Calculated properties

| crystal | symmetry | system | theory | electronic density of states near the Fermi level (within about 0.2 eV) [states/eV per atom] |
|---|---|---|---|---|
| AgTeF₆ | Fm3̄m, #225 | (001) surface, 8.6 Å film | r2SCAN+SOC | 0.296 |
| Pd₃AuCu | C2/c, #15 | (001) surface, 6.7 Å film | MS-PBEl | 1.207 |